DFT-HSE06 run on trivalent silicon defect bonded to three oxygen atoms near the SiO2/Si(001) interface in model 3, 3.6 Å into the amorphous SiO2 from interface 2, total charge 0, reaction: Si-H + H′2 → Si-H′ + HH′ (remark: one path at one site in one model; this method missed its lab check) finished: forward reaction barrier = 2.34 eV, reverse reaction barrier = 2.70 eV, energy of reaction (final minus initial state) = -0.36 eV
RPBE run on missing O atom near the interface of amorphous SiO2 with amorphous InGaZnO4, atomistic model 2, 1.8 Å into the amorphous SiO2 from interface 1, total charge 0, reaction: Si-Si + HF → Si-F + H-Si (remark: one path at one site in one model; may include a change elsewhere in the stack; the reactants have a lower arrangement; not checked against measurements) finished: forward reaction barrier = 1.11 eV, energy of reaction (final minus initial state) = -1.91 eV